DFT results

With r²SCAN+rVV10, we obtain for the etch step (*Si)SiH2Cl + HCl(g) → *SiH + SiH2Cl2(g) (HCl breaking the last Si-Si back bond) on H-covered Si(111) with one adatom bound to each topmost Si (1.15 nm² surface cell) (remark: its k-points omit Γ, so the gap may be too wide) an E$_{HOMO}$ − E$_{vac}$ of the slab before reaction of -5.23 eV, a LUMO level of the slab before the etch step (E$_{vac}$ = 0) of -3.80 eV and a vacuum-aligned highest occupied level of the product slab, free of gaseous products of -5.05 eV.

Calculations on the etch step (*O)2SiF2 + HF(g) + H2O(g) → (*O)SiF3 + *OH + H2O(g) (HF breaking the Si-O back bond, with H2O as the proton's relay) on SiO$_{2}$ (amorphous, F coverage 4.1 nm⁻²) (attack on the 1.61 Å bond of the Si with pre-reaction bonds to F (1.56, 1.58 Å) and O (1.60, 1.61 Å), in a cell of 1.45 nm²) with r²SCAN+rVV10 (remark: one edge is a state of the slab's back; one patch of a glass that a learned potential made; one site of one small amorphous model; the surface is metastable, as it has a lower form) yield an E$_{HOMO}$ − E$_{vac}$ of the slab before reaction of -8.84 eV, a LUMO level of the slab before the etch step (E$_{vac}$ = 0) of -2.35 eV, a vacuum-aligned highest occupied level of the product slab, free of gaseous products of -8.74 eV and a lowest unoccupied energy level of the slab relative to vacuum after the reaction step and removal of any gaseous product of -2.25 eV.

With r²SCAN+rVV10, we obtain for the reaction N-SiH2(NEt2)* + N → N-SiH(NEt2)* + NH (hydrogen abstraction by a radical; following N-H* + SiH2(NEt2)2 → N-SiH2(NEt2)* + HNEt2; the grafted Si is bonded to one NH of the surface) on (0001)-oriented beta-Si$_{3}$N$_{4}$ with surface concentrations of 6.0 NH$_{2}$/nm2 and 6.0 NH/nm2 (1.50 nm² supercell) an E$_{HOMO}$ − E$_{vac}$ of the slab before the reaction step of -4.36 eV, a vacuum-aligned lowest empty level of the slab before the surface reaction of -0.60 eV and a change in outward dipole moment per cell from the initial surface to the transition state of -0.03 e Å.